Simulation summary

Within r²SCAN+rVV10, SiH3(NSi2H6) adsorbed on methylated amorphous SiO2 (a model of SiOCH), with 2.8 Si-CH3 and 1.4 OH per nm² (1.45 nm² cell) (remark: not checked against measurements; one patch of a glass that a learned potential made; the slab may have a lower form) is found to have a molecular adsorption energy (negative if bound) of -0.53 eV.